DFT results

Calculations on Hg3CdSn4(BO3)8 (R-3) with r²SCAN+rVV10 yield a rigidity modulus of 49 GPa and a Young's modulus of elasticity of 134 GPa. With r²SCAN+rVV10, we obtain for monoclinic Sn₄HgSe₄ (C2/m) a rigidity modulus of 13 GPa and a Young's modulus of elasticity of 32 GPa. With DFT-r2SCAN, we obtain for NiCu2Ag3Al2 (P4/nmm) a rigidity modulus of 45 GPa and a Young's modulus of elasticity of 121 GPa. With r²SCAN+rVV10, we obtain for cubic PdCs₈I₆ (Fm3̄m) a rigidity modulus of 4 GPa and a Young's modulus of elasticity of 10 GPa. With r²SCAN+rVV10, we obtain for NaBi3O8 (C2/m) a rigidity modulus of 57 GPa and a Young's modulus of elasticity of 145 GPa. With DFT-r2SCAN, we obtain for rhombohedral Ta₂Zn₂LiF₁₅ (R3̄c) a rigidity modulus of 18 GPa and a Young's modulus of elasticity of 39 GPa. Calculations on tetragonal Ac₂LiI₃ (I4/mmm) with DFT-r2SCAN yield a rigidity modulus of 11 GPa and a Young's modulus of elasticity of 28 GPa. Calculations on cubic PtBaSi (P2₁3) with DFT-PBEsol yield a rigidity modulus of 29 GPa and a Young's modulus of elasticity of 79 GPa. Calculations on orthorhombic GaCu₆Ge (Pmm2) with DFT-r2SCAN yield a rigidity modulus of 54 GPa and a Young's modulus of elasticity of 145 GPa. Calculations on LaBi2O3N (P21/m) with r²SCAN+rVV10 yield a rigidity modulus of 18 GPa and a Young's modulus of elasticity of 49 GPa. With r²SCAN+rVV10, we obtain for tetragonal ordered Hg₀.₇₅Cd₀.₂₅S (I4̄2m) a rigidity modulus of 14 GPa and a Young's modulus of elasticity of 38 GPa. Calculations on monoclinic CrGaO₃ (C2/c) with r²SCAN+U yield a rigidity modulus of 81 GPa and a Young's modulus of elasticity of 213 GPa.